crystal & case & theory & remark & segregation energy from an interstitial site in bulk Ir (negative if bound) (most stable site) [eV] \\
\hline
C solute atom at the [001] symmetric tilt Σ5 (210) grain boundary in face-centred cubic Ir & solute coverage of one atom per 0.83 nm² & RPBE & the same calculation in r2SCAN missed its lab check & -1.52 \\